First-principles data

According to r²SCAN+rVV10, the reaction O-Sn(iPr)(NMe2)2* + H2O → O-Sn(iPr)(NMe2)(OH)* + HNMe2 (co-reactant's ligand exchange; following O-H* + Sn(iPr)(NMe2)3 → O-Sn(iPr)(NMe2)2* + HNMe2; the grafted Sn is bonded to two O of the surface) on a-InGaZnO<sub>4</sub> with 6.9 OH/nm² (1.16 nm² supercell) (remark: one patch of a glass that a learned potential made) has a H-N distance at the transition state (a bond that the reaction forms) of 1.28 Å, a Sn-O distance at the transition state (a bond that the reaction forms) of 2.57 Å, a O-H distance at the transition state (a bond that the reaction breaks) of 1.24 Å, a Sn-N distance at the transition state (a bond that the reaction breaks) of 2.24 Å and a lower bound on the transition state's imaginary frequency of 862 cm-1.
According to r²SCAN+rVV10, the reaction O-H* + Sn(NMe2)4 → O-Sn(NMe2)3* + HNMe2 (first ligand exchange) on hydroxylated wurtzite ZnO(0001), with 5.6 bridging OH per nm² (1.08 nm² cell) (remark: the polar slab has an unscreened field) has a H-N distance at the transition state (a bond that the reaction forms) of 1.34 Å, a Sn-O distance at the transition state (a bond that the reaction forms) of 2.08 Å, a O-H distance at the transition state (a bond that the reaction breaks) of 1.19 Å, a Sn-N distance at the transition state (a bond that the reaction breaks) of 2.27 Å and a lower bound on the transition state's imaginary frequency of 1024 cm-1.
At the r²SCAN+rVV10 level, the reaction Si-H* + SiMe3(NHSiMe3) → Si-SiMe3* + SiMe3(NH2) (ligand exchange on a hydrogen-ended surface) on Si(100)-(2×1) with a monolayer of hydrogen (one H on every dimerized Si) (cell area 1.18 nm²) shows a H-N distance at the transition state (a bond that the reaction forms) of 1.02 Å, a Si-Si distance at the transition state (a bond that the reaction forms) of 2.80 Å, a Si-H distance at the transition state (a bond that the reaction breaks) of 2.60 Å and a Si-N distance at the transition state (a bond that the reaction breaks) of 2.03 Å.
According to r²SCAN+rVV10, the reaction O-Hf(NMe2)3* + H2O → O-Hf(NMe2)2(OH)* + HNMe2 (co-reactant's ligand exchange; following O-H* + Hf(NMe2)4 → O-Hf(NMe2)3* + HNMe2; the grafted Hf is bonded to two O of the surface) on hydroxylated m-HfO<sub>2</sub>(-111) (2.3 terminal OH nm⁻², 2.3 bridging OH nm⁻²) (1.31 nm² supercell) has a H-N distance at the transition state (a bond that the reaction forms) of 1.45 Å, a Hf-O distance at the transition state (a bond that the reaction forms) of 2.37 Å, a O-H distance at the transition state (a bond that the reaction breaks) of 1.09 Å, a Hf-N distance at the transition state (a bond that the reaction breaks) of 2.24 Å and a lower bound on the transition state's imaginary frequency of 259 cm-1.
At the r²SCAN+rVV10 level, the reaction O-Hf(C5H5)(NMe2)2* + HCOOH → O-Hf(C5H5)(NMe2)(O2CH)* + HNMe2 (co-reactant's ligand exchange; following O-H* + HfCp(NMe2)3 → O-Hf(C5H5)(NMe2)2* + HNMe2; the grafted Hf is bonded to one O of the surface) on α-cristobalite SiO<sub>2</sub>(101) terminated by 4.9 non-geminal single silanol groups per nm² (1.63 nm² supercell) shows a H-N distance at the transition state (a bond that the reaction forms) of 1.57 Å, a Hf-O distance at the transition state (a bond that the reaction forms) of 3.27 Å, a O-H distance at the transition state (a bond that the reaction breaks) of 1.05 Å, a Hf-N distance at the transition state (a bond that the reaction breaks) of 2.08 Å and a lower bound on the transition state's imaginary frequency of 47 cm-1.
At the r²SCAN+rVV10 level, the reaction Si-H* + Zr(NMe2)4 → Si-Zr(NMe2)3* + HNMe2 (ligand exchange on a hydrogen-ended surface) on Si0.5Ge0.5(100)-(2×1), with one H on each dimer atom (1.22 nm² cell) (remark: one random arrangement of the alloy) shows a H-N distance at the transition state (a bond that the reaction forms) of 1.35 Å, a Zr-Si distance at the transition state (a bond that the reaction forms) of 4.46 Å, a Si-H distance at the transition state (a bond that the reaction breaks) of 1.79 Å, a Zr-N distance at the transition state (a bond that the reaction breaks) of 2.18 Å and a lower bound on the transition state's imaginary frequency of 946 cm-1.
At the r²SCAN+rVV10 level, the reaction SiMe2(NMe2)2 → C6H17N2Si* + H* (by C-H scission, with the H going to the surface's N; SiMe2(NMe2)2 = bis(dimethylamino)dimethylsilane) on pristine TiN(100) (surface cell area 1.16 nm²) shows a H-N distance at the transition state (a bond that the reaction forms) of 1.22 Å, a C-H distance at the transition state (a bond that the reaction breaks) of 1.54 Å and a lower bound on the transition state's imaginary frequency of 993 cm-1.
At the r²SCAN+rVV10 level, the reaction N2H4 → NHNH2* + H* (dissociative adsorption) on (0001)-oriented Ru surface carrying 25% of a monolayer of O in hcp hollows with 2×2 ordering (1.01 nm² supercell) shows a H-N distance at the transition state (a bond that the reaction breaks) of 1.35 Å and a lower bound on the transition state's imaginary frequency of 943 cm-1.
According to r²SCAN+rVV10, the reaction O-H* + SiMe3(NMe2) → O-SiMe3* + HNMe2 (first ligand exchange) on hydroxylated rutile SnO2(110), with 4.7 terminal OH and 4.7 bridging OH per nm² (1.29 nm² cell) (remark: sensitive to the slab's thickness; the saddle covers only a later part of the step) has a H-N distance at the transition state (a bond that the reaction forms) of 1.03 Å, a Si-O distance at the transition state (a bond that the reaction forms) of 2.13 Å, a O-H distance at the transition state (a bond that the reaction breaks) of 3.26 Å, a Si-N distance at the transition state (a bond that the reaction breaks) of 2.00 Å and a lower bound on the transition state's imaginary frequency of 97 cm-1.
At the r²SCAN+rVV10 level, the reaction O-H* + SiMe3(NMe2) → O-SiMe3* + HNMe2 (first ligand exchange) on hydroxylated α-Al2O3(0001), with 5.1 terminal OH and 5.1 bridging OH per nm² (1.37 nm² supercell) shows a H-N distance at the transition state (a bond that the reaction forms) of 1.12 Å, a Si-O distance at the transition state (a bond that the reaction forms) of 2.33 Å, a O-H distance at the transition state (a bond that the reaction breaks) of 1.42 Å, a Si-N distance at the transition state (a bond that the reaction breaks) of 1.87 Å and a lower bound on the transition state's imaginary frequency of 205 cm-1.
At the r²SCAN+rVV10 level, the reaction N-SiH2(NEt2)* + NH3 → N-SiH2(NH2)* + HNEt2 (co-reactant's ligand exchange; following N-H* + SiH2(NEt2)2 → N-SiH2(NEt2)* + HNEt2; the grafted Si is bonded to one NH of the surface) on β-Si<sub>3</sub>N<sub>4</sub>(0001) with mixed NH<sub>2</sub> (6.0 per nm²) and NH (6.0 per nm²) termination (1.50 nm² supercell) shows a H-N distance at the transition state (a bond that the reaction forms) of 1.42 Å, a Si-N distance at the transition state (a bond that the reaction forms) of 1.88 Å, a N-H distance at the transition state (a bond that the reaction breaks) of 1.20 Å, a Si-N distance at the transition state (a bond that the reaction breaks) of 2.08 Å and a lower bound on the transition state's imaginary frequency of 1068 cm-1.
At the r²SCAN+rVV10 level, the reaction O-H* + HfCp(NMe2)3 → O-Hf(C5H5)(NMe2)2* + HNMe2 (HfCp(NMe2)3 = (cyclopentadienyl)tris(dimethylamido)hafnium) on m-ZrO<sub>2</sub>(-111) hydroxylated with 4.5 bridging OH nm⁻² (surface cell area 1.33 nm²) shows a H-N distance at the transition state (a bond that the reaction forms) of 1.44 Å, a Hf-O distance at the transition state (a bond that the reaction forms) of 2.09 Å, a O-H distance at the transition state (a bond that the reaction breaks) of 1.07 Å, a Hf-N distance at the transition state (a bond that the reaction breaks) of 2.31 Å, a lower bound on the transition state's imaginary frequency of 197 cm-1 and a zero-point correction to the transition-state energy (relative to the separated reactants) of 0.06 eV.
At the r²SCAN+rVV10 level, the reaction N-H* + SiMe2(NMe2)2 → N-SiMe2(NMe2)* + HNMe2 (SiMe2(NMe2)2 = bis(dimethylamino)dimethylsilane) on (3 NH<sub>2</sub> + 1 NH<sub>3</sub>) per 4 top Al atoms on AlN(0001) (surface cell area 1.00 nm²) (remark: the polar slab has an unscreened field) shows a H-N distance at the transition state (a bond that the reaction forms) of 1.07 Å, a Si-N distance at the transition state (a bond that the reaction forms) of 2.26 Å, a N-H distance at the transition state (a bond that the reaction breaks) of 1.69 Å, a Si-N distance at the transition state (a bond that the reaction breaks) of 2.05 Å, a lower bound on the transition state's imaginary frequency of 104 cm-1 and a zero-point correction to the transition-state energy (relative to the separated reactants) of 0.14 eV.
According to r²SCAN+rVV10, the reaction O-H* + SiMe3(NMe2) → O-SiMe3* + HNMe2 (first ligand exchange) on GaAs(110) with OH on every surface Ga and H on every surface As, one per atom (1.35 nm² supercell) has a H-N distance at the transition state (a bond that the reaction forms) of 1.07 Å, a Si-O distance at the transition state (a bond that the reaction forms) of 2.38 Å, a O-H distance at the transition state (a bond that the reaction breaks) of 1.54 Å, a Si-N distance at the transition state (a bond that the reaction breaks) of 1.88 Å and a lower bound on the transition state's imaginary frequency of 105 cm-1.
At the r²SCAN+rVV10 level, the reaction aniline → NHPh* + H* (dissociative adsorption) on bare Cu(111) surface (0.88 nm² supercell) shows a H-N distance at the transition state (a bond that the reaction breaks) of 1.62 Å and a lower bound on the transition state's imaginary frequency of 1067 cm-1.
At the r²SCAN+rVV10 level, the reaction O-H* + HfCp(NMe2)3 → O-Hf(C5H5)(NMe2)2* + HNMe2 (HfCp(NMe2)3 = (cyclopentadienyl)tris(dimethylamido)hafnium) on Cu2O(100) with 5.6 bridging OH per nm² (a model of copper's native oxide) (1.43 nm² cell) shows a H-N distance at the transition state (a bond that the reaction forms) of 1.41 Å, a Hf-O distance at the transition state (a bond that the reaction forms) of 2.67 Å, a O-H distance at the transition state (a bond that the reaction breaks) of 1.11 Å, a Hf-N distance at the transition state (a bond that the reaction breaks) of 2.20 Å, a lower bound on the transition state's imaginary frequency of 207 cm-1 and a zero-point correction to the transition-state energy (relative to the separated reactants) of -0.03 eV.
At the r²SCAN+rVV10 level, the reaction O-H* + SiMe3(NMe2) → O-SiMe3* + HNMe2 (first ligand exchange) on 4H-SiC(0001), with one OH on each top Si atom (0.98 nm² supercell) (remark: on the hexagonally stacked one of this polytype's two terraces) shows a H-N distance at the transition state (a bond that the reaction forms) of 1.02 Å, a Si-O distance at the transition state (a bond that the reaction forms) of 1.83 Å, a O-H distance at the transition state (a bond that the reaction breaks) of 2.38 Å, a Si-N distance at the transition state (a bond that the reaction breaks) of 2.19 Å and a lower bound on the transition state's imaginary frequency of 75 cm-1.
At the r²SCAN+rVV10 level, the reaction N2H4 → NHNH2* + H* (dissociative adsorption) on bare W(110) surface (1.13 nm² supercell) shows a H-N distance at the transition state (a bond that the reaction breaks) of 1.28 Å and a lower bound on the transition state's imaginary frequency of 1204 cm-1.
At the r²SCAN+rVV10 level, the reaction O-Hf(NMe2)3* + H2O → O-Hf(NMe2)2(OH)* + HNMe2 (co-reactant's ligand exchange; following O-H* + Hf(NMe2)4 → O-Hf(NMe2)3* + HNMe2; the grafted Hf is bonded to one O and two OH of the surface) on hydroxylated hexagonal La2O3(0001), with 10.0 OH per nm² (1.20 nm² cell) (remark: the saddle covers only a later part of the step) shows a H-N distance at the transition state (a bond that the reaction forms) of 1.02 Å, a Hf-O distance at the transition state (a bond that the reaction forms) of 2.72 Å, a O-H distance at the transition state (a bond that the reaction breaks) of 2.06 Å, a Hf-N distance at the transition state (a bond that the reaction breaks) of 2.59 Å and a lower bound on the transition state's imaginary frequency of 40 cm-1.